Relaxed structures from a DFT study of the reaction SiH3Cl* → SiH3* + Cl* on Ru/Si-terminated CsCl-type RuSi(110) precovered with 2.1 tmm per nm²

They can include metastable forms and reference structures, such as a clean host or a free molecule. Learned potentials proposed many of the starting structures, and made any amorphous part.

A slab (C8H12Ru32Si32), relaxed in rev-vdW-DF2 with the first 32 atoms held:
84
Lattice="10.1525 0 0 -3.3842 9.5719 0 0 0 22.5" pbc="T T F"
Ru 0.846 1.196 6
Si 3.384 1.196 6
Ru 5.922 1.196 6
Si 8.46 1.196 6
Si 0 3.59 6
Ru 2.538 3.59 6
Si 5.076 3.59 6
Ru 7.614 3.59 6
Ru -0.846 5.982 6
Si 1.692 5.982 6
Ru 4.23 5.982 6
Si 6.768 5.982 6
Si -1.692 8.375 6
Ru 0.846 8.375 6
Si 3.384 8.375 6
Ru 5.922 8.375 6
Si 0 0 8.072
Ru 2.538 0 8.072
Si 5.076 0 8.072
Ru 7.614 0 8.072
Ru -0.846 2.393 8.072
Si 1.692 2.393 8.072
Ru 4.23 2.393 8.072
Si 6.768 2.393 8.072
Si -1.692 4.786 8.072
Ru 0.846 4.786 8.072
Si 3.384 4.786 8.072
Ru 5.922 4.786 8.072
Ru -2.538 7.179 8.072
Si 0 7.179 8.072
Ru 2.538 7.179 8.072
Si 5.076 7.179 8.072
Ru 0.871 1.174 10.099
Ru 5.898 1.22 10.099
Ru 2.56 3.561 10.082
Ru 7.584 3.605 10.099
Ru -0.88 5.994 10.082
Ru 4.264 5.972 10.082
Ru 0.824 8.404 10.082
Ru 5.952 8.36 10.099
Si 3.384 1.197 10.213
Si 8.461 1.197 10.174
Si -0.003 3.586 10.161
Si 5.061 3.601 10.231
Si 1.692 5.983 10.165
Si 6.768 5.982 10.213
Si -1.676 8.364 10.231
Si 3.387 8.379 10.161
Ru 7.614 0 12.117
Ru -0.846 2.394 12.117
Ru 0.832 4.767 12.081
Ru 2.553 7.199 12.08
Si 5.073 0.001 12.231
Si 10.112 0.029 12.199
Si 1.696 2.392 12.232
Ru 4.242 2.398 12.215
Si 6.809 2.365 12.199
Si -1.694 4.789 12.231
Ru 5.921 4.774 12.215
Ru -2.538 7.191 12.215
Si 5.078 7.176 12.231
Ru -0.858 9.567 12.215
Si 3.301 4.846 12.542
Si 0.084 7.122 12.541
C 4.352 2.564 14.469
C 4.521 3.982 14.541
C 5.802 4.613 14.466
C 3.315 4.836 14.515
C 0.071 7.132 14.514
C -2.417 7.348 14.468
C -1.137 7.981 14.541
C -0.972 9.4 14.466
H 1.549 0.425 14.779
H 5.214 1.965 14.781
H 6.653 3.999 14.779
H 6.883 7.96 14.781
H 3.365 0.191 14.854
H 3.398 2.203 14.855
H 2.414 4.36 14.921
H 5.825 5.632 14.853
H 3.466 5.843 14.92
H -0.075 6.124 14.92
H 7.715 6.327 14.853
H 0.97 7.612 14.919
